Calculated properties

| Formula | Symmetry | Case | Theory | Remark | Result |
|---|---|---|---|---|---|
| cubic AsB | F-43m, cubic | Ge at the As position, chemical potentials referenced to the elemental phases | rev-vdW-DF2 with HSE06 band edges | not checked against measurements | formation energy with the Fermi level at midgap 0.58 eV; defect charge state q (EF at midgap) -1 e |
| ferroelectric orthorhombic O₂Zr | - | Ru at the Zr position, chemical potentials referenced to the elemental phases | HSE06 | a hybrid suits this metal reservoir poorly; not checked against measurements | formation energy with the Fermi level at midgap 8.76 eV; defect charge state q (EF at midgap) -1 e; E_f(q = +3, EF = E_VBM) 5.86 eV; E_f(q = +2, EF = E_VBM) 6.00 eV; E_f(q = +1, EF = E_VBM) 6.82 eV; E_f(q = 0, EF = E_VBM) 8.80 eV |
| α-Ga₂O₃ | - | F at the O position, chemical potentials referenced to the elemental phases | HSE06 | not checked against measurements | formation energy with the Fermi level at midgap -1.35 eV; defect charge state q (EF at midgap) 1 e; E_f(q = +1, EF = E_VBM) -3.67 eV |
| wurtzite CdSe | - | Mo at the Cd position, chemical potentials referenced to the elemental phases | HSE06 | a hybrid suits this metal reservoir poorly; not checked against measurements | formation energy with the Fermi level at midgap 2.12 eV; defect charge state q (EF at midgap) 2 e; E_f(q = +2, EF = E_VBM) 0.54 eV; E_f(q = +1, EF = E_VBM) 1.40 eV; E_f(q = 0, EF = E_VBM) 2.85 eV |
| ScAl7N8 | Cm | Ru on Al's site, an ordered alloy, on the 2a site with 4 N neighbours at a mean 1.91 Å, with the pure elements as reservoirs | HSE06 | a hybrid suits this metal reservoir poorly; not checked against measurements | formation energy with the Fermi level at midgap 5.72 eV; defect charge state q (EF at midgap) 0.00 e; E_f(q = +3, EF = E_VBM) 1.97 eV; E_f(q = +2, EF = E_VBM) 2.01 eV; E_f(q = +1, EF = E_VBM) 3.08 eV; E_f(q = 0, EF = E_VBM) 5.72 eV |
| rhombohedral FOY | - | La at the Y position, chemical potentials referenced to the elemental phases | rev-vdW-DF2 with HSE06 band edges | not checked against measurements | formation energy with the Fermi level at midgap 0.54 eV; defect charge state q (EF at midgap) 0.00 e |
| zinc-blende BP | - | Al in an interstitial position, chemical potentials referenced to the elemental phases | rev-vdW-DF2 with HSE06 band edges | a lower state may be missing; an unsure finite-size correction; not checked against measurements | formation energy with the Fermi level at midgap 6.95 eV; defect charge state q (EF at midgap) 2 e |
| wurtzite GaN | P63mc | O on N's site, with the pure elements as reservoirs | HSE06 | not checked against measurements | formation energy with the Fermi level at midgap -2.46 eV; defect charge state q (EF at midgap) 1 e; E_f(q = +1, EF = E_VBM) -4.07 eV |
| diamond-cubic Ge | Fd-3m | Cl on Ge's site, with the pure elements as reservoirs | r²SCAN with HSE06 band edges | an unsure finite-size correction; not checked against measurements | formation energy with the Fermi level at midgap 2.21 eV; defect charge state q (EF at midgap) 0.00 e |
| β-CSi | - | Nb at the C position, chemical potentials referenced to the elemental phases | r²SCAN with HSE06 band edges | not converged with the cell's size; not checked against measurements | formation energy with the Fermi level at midgap 7.59 eV; defect charge state q (EF at midgap) 1 e |
| wurtzite BeO | P6₃mc, hexagonal | S at the O position, chemical potentials referenced to the elemental phases | HSE06 | not checked against measurements | formation energy with the Fermi level at midgap 6.30 eV; defect charge state q (EF at midgap) 0.00 e; E_f(q = +4, EF = E_VBM) 2.25 eV; E_f(q = +2, EF = E_VBM) 3.25 eV; E_f(q = +1, EF = E_VBM) 4.76 eV; E_f(q = 0, EF = E_VBM) 6.30 eV |
| cubic O₃SrTi | Pm-3m, cubic | Ni in an interstitial position, chemical potentials referenced to the elemental phases | rev-vdW-DF2 with HSE06 band edges | a lower state may be missing; not checked against measurements | formation energy with the Fermi level at midgap 1.54 eV; defect charge state q (EF at midgap) 2 e |
| B-O₅Ta₂ | - | Pt at the Ta position, under the most favourable growth conditions for the dopant, Δμ_Pt = 0 eV and Δμ_Ta = -8.07 eV relative to the elemental phases | r²SCAN with HSE06 band edges | not checked against measurements | formation energy with the Fermi level at midgap 1.39 eV |
| romarchite (OSn) | - | K in an interstitial position, chemical potentials referenced to the elemental phases | HSE06 | an unsure finite-size correction; a lower state may be missing; not checked against measurements | formation energy with the Fermi level at midgap 2.98 eV; defect charge state q (EF at midgap) 1 e; E_f(q = +1, EF = E_VBM) 2.81 eV |
| GeSi₃ | P-4m2, tetragonal | Na at the Si position, ordered alloy, Wyckoff position 2g with 2 Si and 2 Ge neighbors at an average distance of 2.38 Å, chemical potentials of the pure elements | HSE06 | not checked against measurements | formation energy with the Fermi level at midgap 3.78 eV; defect charge state q (EF at midgap) 0.00 e; E_f(q = +1, EF = E_VBM) 3.56 eV; E_f(q = 0, EF = E_VBM) 3.78 eV; E_f(q = -1, EF = E_VBM) 4.60 eV; E_f(q = -2, EF = E_VBM) 5.50 eV |
| tetragonal O₃PbTi | P4mm, tetragonal | Y at the Pb position, chemical potentials referenced to the elemental phases | r²SCAN with HSE06 band edges | not checked against measurements | formation energy with the Fermi level at midgap -6.10 eV; defect charge state q (EF at midgap) 1 e |